Calculated properties

Within HSE06, CsRbSr2P2 (P4mm) (on the lattice of CsRbSr2As2) is found to have a calculated band gap of 1.46 eV.
When unstrained InN (phase not stated) is measured, the band gap is 0.7 eV (approximate, revised value). rock-salt indium(III) nitride (+2.25% shear strain between [110] and [001]) was studied in PBEsol, where its calculated band gap equals 0.00 eV.
Within LDA (VWN), cubic calcium zirconium oxide (No. 221) is found to have a calculated band gap of 3.24 eV.
MgLa2SiO6 (No. 12) (on the lattice of MgLa2TiO6) was studied in DD-RSH-CAM, where its calculated band gap equals 6.37 eV.